Calculated properties

optB88-vdW predicts that Ni4CuSe8 (F-43m) has a density of states within about 0.4 eV of the Fermi level of 0.585 states/eV per atom. revM11 predicts that ordered Mg0.25Zn0.75Po (P-43m, cubic) has a calculated band gap of 4.21 eV. PET-MAD-S 1.6 (machine-learned potential) predicts that rock-salt gallium(III) antimonide has a shear modulus (Hill average) of 22.44 GPa, a Young's modulus (Hill average) of 59.22 GPa, an elastic constant C11 of 135.2 GPa, an elastic constant C12 of 14.60 GPa, an elastic constant C44 of 9.88 GPa and a Poisson's ratio (Hill average) of 0.320. Experiment gives GaSb (F-43m) a shear modulus of 34 GPa (polycrystal, 298 K). Experiment gives GaSb (cubic, F-43m) a Young's modulus of 76 GPa (298 K). Experiment gives GaSb (zincblende, F-43m) a Poisson's ratio of 0.31. PBEsol+D3(BJ) gives La2STeH2 (P-3m1, trigonal) an electron effective mass of 0.35 m_e.